Computed values

Fe2Y2Si2B [C2/m] was studied in r2SCAN meta-GGA (remark: With all its spins parallel, the crystal lies 29 meV per spin above this order in r2SCAN, which is far less than in the model. So its spins don't follow the model, and none of these values can be relied on), where its mean combined spin moment of each Fe atom and the polarization it induces equals 0.81 Bohr magnetons.